compound	system	theory	remark	result
organosilicate glass (SiCOH) with CH3/Si = 1 (Si$_{22}$C$_{22}$O$_{33}$H$_{66}$ model)	reaction Si-O + HCl → Si-Cl + H-O of one molecule with one Si-O bond, scissile bond 1.65 Å, one site picked for low product energy, Si reaction center bound to 3 O and 1 C, departing O bound to 2 Si at 128° from the scissile bond	r²SCAN on r²SCAN+rVV10 geometries	barely checked against measurements; the glass is a bond-switching model; probably about 0.2 eV too low, to judge by coupled cluster on molecules	transition state energy E$_{TS}$ (referenced to the free gas and pristine glass) 1.28 eV; barrier height from the molecule's lowest-energy configuration adjacent to the bond 1.27 eV
amorphous Al2O3 with 7.2 OH per nm²	reaction [C6H4N3]* + MoO2Cl2 → Cl* + [C6H4N3]MoO2Cl at a full inhibitor layer of benzotriazole (bound by benzotriazole + OH* → C6H4N3* + H2O; 3.6 per nm²), less one molecule per cell,, 1.11 nm² cell	HSE06-D3(BJ)//r²SCAN+rVV10	not checked against measurements; from a constrained structure, not a true saddle; one patch of a glass that a learned potential made; the slab has a lower form	apparent activation energy relative to the separated reactants 0.50 eV; surface reaction barrier starting from the adsorbed state 1.89 eV
clean (110) surface of tungsten	reaction Mo(MeCp)(CO)2(NO) → O* + C8H7MoNO2* (Mo(MeCp)(CO)2(NO) = dicarbonyl(methylcyclopentadienyl)(nitrosyl)molybdenum) at a full inhibitor layer of acetylacetone (enol) (bound by Hacac → C5H7O2* + ½ H2; 2.7 per nm²), less one molecule per cell,, surface cell area 1.48 nm²	optB88-vdW//r²SCAN+rVV10	not checked against measurements; from a constrained structure, not a true saddle	apparent activation energy relative to the separated reactants -5.90 eV
Cu$_{2}$O(100) with a bridging OH density of 5.6 nm⁻², as a model of the native oxide on Cu	reaction [C4H9S]* + MoCl5 → Cl* + [C4H9S]MoCl4 at a full inhibitor layer of butanethiol (bound by BuSH + OH* → C4H9S* + H2O; 5.6 per nm²), surface cell area 1.43 nm²	rev-vdW-DF2//r²SCAN+rVV10	not checked against measurements; a higher saddle may lie on the way; a surface atom is drawn up, over an unknown barrier; from a constrained structure, not a true saddle; includes a rearrangement of the surface; the top may be a constrained point on the way into the layer	apparent activation energy relative to the separated reactants 2.21 eV
hydroxylated monoclinic ZrO2(-111), with 4.5 bridging OH per nm²	reaction [C6H6N]* + Hf(NMe2)4 → NMe2* + [C6H6N]Hf(NMe2)3* (Hf(NMe2)4 = tetrakis(dimethylamido)hafnium) at a full inhibitor layer of aniline (bound by aniline + OH* → C6H6N* + H2O; 2.3 per nm²), 1.33 nm² cell	HSE06-D3(BJ)//r²SCAN+rVV10	not checked against measurements; from a constrained structure, not a true saddle; the top may be a constrained point on the way into the layer	apparent activation energy relative to the separated reactants -0.61 eV
amorphous SiO$_{2}$ with 4.1×10¹⁴ OH/cm²	reaction O-H* + MoCl5 → O-MoCl4* + HCl at a full inhibitor layer of butyltrihydroxysilane (bound by Si(nBu)(OH)3 + H* → SiC4H11O2* + H2O; 2.8 per nm²), less one molecule per cell,, surface cell area 1.45 nm²	HSE06-D3(BJ)//r²SCAN+rVV10	not checked against measurements; one patch of a glass that a learned potential made; the slab has a lower form	apparent activation energy relative to the separated reactants -0.27 eV; surface reaction barrier starting from the adsorbed state 1.18 eV; change in transition-state energy due to the inhibitor (inhibited − uninhibited, most favorable site on each) 0.24 eV; E(adsorbed products) − E(separated reactants) -0.51 eV; reaction energy from the separated reactants to the separated products -0.07 eV
amorphous HfO$_{2}$ with 6.7×10¹⁴ OH/cm²	reaction MoCl5 → MoCl4* + Cl* at a full inhibitor layer of butylphosphonic acid (bound by BuPO3H2 + OH* → PC4H10O3* + H2O; 3.3 per nm²), surface cell area 1.19 nm²	HSE06-D3(BJ)//r²SCAN+rVV10	not checked against measurements; an unconfirmed saddle; one patch of a glass that a learned potential made	apparent activation energy relative to the separated reactants 0.30 eV; surface reaction barrier starting from the adsorbed state 1.00 eV; change in transition-state energy due to the inhibitor (inhibited − uninhibited, most favorable site on each) 3.19 eV
organosilica glass (SiCOH) with Si:CH3 = 3:2 (model composition Si$_{27}$C$_{18}$O$_{45}$H$_{54}$)	reaction Si-O + HBr → Si-Br + H-O of one molecule with one Si-O bond, representative scissile bond of 1.61 Å, attacked Si center 4-fold coordinated by O, departing O 2-fold by Si with a bond angle of 145°	r²SCAN on r²SCAN+rVV10 geometries	barely checked against measurements; the glass is a bond-switching model; probably about 0.2 eV too low, to judge by coupled cluster on molecules	transition state energy E$_{TS}$ (referenced to the free gas and pristine glass) 1.53 eV; barrier height from the molecule's lowest-energy configuration adjacent to the bond 1.73 eV
bare TiN(100)	reaction [C6H18NSi2]* + Ru(EtCp)2 → EtCp* + [C6H18NSi2]Ru(EtCp) (Ru(EtCp)2 = bis(ethylcyclopentadienyl)ruthenium) at a full inhibitor layer of hexamethyldisilazane (bound by SiMe3(NHSiMe3) → Si2C6H18N* + ½ H2; 1.7 per nm²), 1.78 nm² cell	r²SCAN+rVV10	not checked against measurements; from a constrained structure, not a true saddle; its electronic state is in doubt	apparent activation energy relative to the separated reactants 5.38 eV; surface reaction barrier starting from the adsorbed state 6.42 eV
amorphous Si$_{3}$N$_{4}$ with 4.3×10¹⁴ cm⁻² NH$_{2}$ and 4.3×10¹⁴ cm⁻² NH	reaction [CHO2]* + Ru(EtCp)2 → EtCp* + [CHO2]Ru(EtCp) (Ru(EtCp)2 = bis(ethylcyclopentadienyl)ruthenium) at a full inhibitor layer of HCOOH (bound by HCOOH + NH2* → CHO2* + NH3; 4.3 per nm²), less one molecule per cell,, surface cell area 1.16 nm²	rev-vdW-DF2//r²SCAN+rVV10	not checked against measurements; a higher saddle may lie on the way; from a constrained structure, not a true saddle; its edge-sharing tetrahedra may be unusually reactive; one patch of a glass that a learned potential made; the slab has a lower form	apparent activation energy relative to the separated reactants 3.23 eV
bare Ru(0001)	reaction [C3H7O]* + HfCl4 → Cl* + [C3H7O]HfCl3 at a full inhibitor layer of isopropanol (bound by iPrOH → C3H7O* + ½ H2; 3.8 per nm²), 1.57 nm² cell	optB88-vdW//r²SCAN+rVV10	not checked against measurements; from a constrained structure, not a true saddle; the top may be a constrained point on the way into the layer	apparent activation energy relative to the separated reactants 0.09 eV
clean (111) surface of copper	reaction Ru(tmm)(CO)3 → Ru(CO)3* + tmm* (Ru(tmm)(CO)3 = tricarbonyl(trimethylenemethane)ruthenium) at a full inhibitor layer of butanethiol (bound by BuSH → C4H9S* + ½ H2; 6.1 per nm²), surface cell area 1.48 nm²	rev-vdW-DF2//r²SCAN+rVV10	not checked against measurements; a surface atom is drawn up, over an unknown barrier; from a constrained structure, not a true saddle; its electronic state is in doubt	apparent activation energy relative to the separated reactants 4.50 eV; surface reaction barrier starting from the adsorbed state 4.77 eV; change in transition-state energy due to the inhibitor (inhibited − uninhibited, most favorable site on each) 4.50 eV
hydrogenated amorphous silicon carbide (SiC:H) with 42% H (modelled as Si40C44H60)	reaction Si-Si + HF → Si-F + H-Si of one molecule with one Si-Si bond, at one 2.21 Å bond picked as typical, with the attacked Si bonded to 1 H, 2 C and 1 Si, and the leaving Si to 3 C and 1 Si at angles of 88°, 100° and 115° to the bond	PBE0-D3(BJ) on r²SCAN+rVV10 geometries	barely checked against measurements; the glass is a bond-switching model; other bonds change too; probably about 0.2 eV too low, to judge by coupled cluster on molecules; the attacked bond doesn't fully break	transition state energy E$_{TS}$ (referenced to the free gas and pristine glass) 1.77 eV; barrier height from the molecule's lowest-energy configuration adjacent to the bond 2.10 eV
organosilicate glass (SiCOH) with one methyl group to three Si (modelled as Si30C10O55H30)	reaction Si-CH3 + NH3 → Si-NH2 + CH4 of one molecule with one Si-CH3 bond, at one 1.83 Å bond picked as typical, with the attacked Si bonded to 3 O and 1 C, and the leaving C to 3 H and 1 Si at angles of 108°, 112° and 113° to the bond	r²SCAN+rVV10	barely checked against measurements; the glass is a bond-switching model; probably about 0.2 eV too low, to judge by coupled cluster on molecules	transition state energy E$_{TS}$ (referenced to the free gas and pristine glass) 2.03 eV; barrier height from the molecule's lowest-energy configuration adjacent to the bond 2.31 eV
Si(100)-(2×1) slab fully Cl-capped at the dimers, one Cl per dimer atom	etch step Cl(g) → Cl (on its neighbour Si), with the surface's Ge-Si (the named bond) parted (the first reaction of Cl• near the Ge-Si dimer bond of (*Si)2(*SiCl)GeCl; Ge in place of the reacting Si atom), 1.18 nm² supercell	HSE06-D3(BJ)//r²SCAN+rVV10	this method missed its lab check on barriers; another bond may react more easily; its electronic state is in doubt; semilocal DFT tends to lower or remove radicals' barriers; the etchant has already bound at the start; the path was followed in a higher electronic state; the saddle may be that of another motion; without the halogen atom's spin-orbit coupling	E$_{TS}$ relative to the separated reactants -0.72 eV
clean (110) surface of molybdenum	reaction Ru(EtCp)2 → C14H17Ru* + H* (by C-H scission; Ru(EtCp)2 = bis(ethylcyclopentadienyl)ruthenium) at a full inhibitor layer of trimethoxy(propyl)silane (bound by Si(nPr)(OMe)3 → SiC5H13O2* + CH2O* + ½ H2; 2.0 per nm²), less one molecule per cell,, surface cell area 1.54 nm²	r²SCAN+rVV10	not checked against measurements	apparent activation energy relative to the separated reactants -1.73 eV; surface reaction barrier starting from the adsorbed state 0.03 eV; change in transition-state energy due to the inhibitor (inhibited − uninhibited, most favorable site on each) 1.36 eV; E(adsorbed products) − E(separated reactants) -2.93 eV
phosphosilicate glass (PSG) with P:Si = 1:8 (Si$_{32}$P$_{4}$O$_{74}$ model)	reaction P-O + HF → P-F + H-O of one molecule with one P-O bond, at a single typical bond 1.56 Å long, where the attacked phosphorus has 4 P–O bonds and the leaving oxygen has 1 O–P and 1 O–Si bonds 143° apart	PBE0-D3(BJ) on r²SCAN+rVV10 geometries	barely checked against measurements; the glass is a bond-switching model; other bonds change too; probably about 0.2 eV too low, to judge by coupled cluster on molecules; the highest of 3 saddles; the H passes by way of another atom; a higher saddle may lie on the way	transition state energy E$_{TS}$ (referenced to the free gas and pristine glass) 1.05 eV; barrier height from the molecule's lowest-energy configuration adjacent to the bond 1.58 eV
Si$_{36}$F$_{8}$O$_{68}$ model of FSG (SiOF) containing 7 atom % F	reaction Si-F + H2O → Si-OH + HF of one molecule with one Si-F bond, for a single site chosen for its low-energy transition state, bond length 1.59 Å, the Si under attack bound to 1 F and 3 O and the departing F to 1 Si	r²SCAN+rVV10	barely checked against measurements; the glass is a bond-switching model; probably about 0.2 eV too low, to judge by coupled cluster on molecules	transition state energy E$_{TS}$ (referenced to the free gas and pristine glass) 0.65 eV; barrier height from the molecule's lowest-energy configuration adjacent to the bond 1.10 eV
clean (111) surface of platinum	reaction Hf(NMe2)4 → C8H23HfN4* + H* (by C-H scission; Hf(NMe2)4 = tetrakis(dimethylamido)hafnium) at a full inhibitor layer of (dimethylamino)trimethylsilane (bound by SiMe3(NMe2) → SiC5H14N* + ½ H2; 1.8 per nm²), surface cell area 1.67 nm²	rev-vdW-DF2//r²SCAN+rVV10	not checked against measurements; from a constrained structure, not a true saddle	apparent activation energy relative to the separated reactants 0.20 eV; surface reaction barrier starting from the adsorbed state 0.82 eV; change in transition-state energy due to the inhibitor (inhibited − uninhibited, most favorable site on each) 2.96 eV
AlN(0001), with OH on three in four of the top Al atoms and H2O on the rest	etch step *Al + *OH + HF(g) → *Al-F + H2O(g) (HF turning OH into H2O), 1.00 nm² cell	rev-vdW-DF2//r²SCAN+rVV10	not checked against measurements; the polar slab has an unscreened field; the surface is metastable, as it has a lower form	E$_{TS}$ relative to the separated reactants -0.23 eV; reverse activation energy from the adsorbed products 0.46 eV
organosilicate glass (SiCOH) with 25% of its bridges as Si-CH$_{2}$-Si (Si$_{32}$C$_{16}$O$_{48}$H$_{32}$ model)	reaction Si-C + HCl → Si-Cl + H-C of one molecule with one Si-C bond, attack at the Si of one SiO1C3 unit, 1.9 Å bond picked for low final-state energy, leaving C attached to 2 H and 2 Si at 108°, 109° and 117° to this bond	r²SCAN+rVV10	barely checked against measurements; the glass is a bond-switching model; probably about 0.2 eV too low, to judge by coupled cluster on molecules	transition state energy E$_{TS}$ (referenced to the free gas and pristine glass) 2.05 eV; barrier height from the molecule's lowest-energy configuration adjacent to the bond 2.29 eV
amorphous TiO2 with 4.1 OH per nm²	reaction O-H* + MoCl5 → O-MoCl4* + HCl at a full inhibitor layer of butylphosphonic acid (bound by BuPO3H2 + OH* → PC4H10O3* + H2O; 3.4 per nm²), less one molecule per cell,, 1.46 nm² cell	HSE06-D3(BJ)//r²SCAN+rVV10	not checked against measurements; from a constrained structure, not a true saddle; one patch of a glass that a learned potential made; the reference layer relaxed to a lower form	apparent activation energy relative to the separated reactants 0.47 eV; surface reaction barrier starting from the adsorbed state 1.78 eV; change in transition-state energy due to the inhibitor (inhibited − uninhibited, most favorable site on each) 1.59 eV
hydrogenated amorphous silicon nitride (SiN:H) with 20% H (modelled as Si44N62H26)	reaction Si-H + H2 → Si-H + H2 of one molecule with one Si-H bond, at one 1.48 Å bond picked for a low transition state, with the attacked Si bonded to 1 H and 3 N, and the leaving H to 1 Si	r²SCAN+rVV10	barely checked against measurements; the glass is a bond-switching model; other bonds change too; probably about 0.2 eV too low, to judge by coupled cluster on molecules	transition state energy E$_{TS}$ (referenced to the free gas and pristine glass) 1.70 eV; barrier height from the molecule's lowest-energy configuration adjacent to the bond 1.86 eV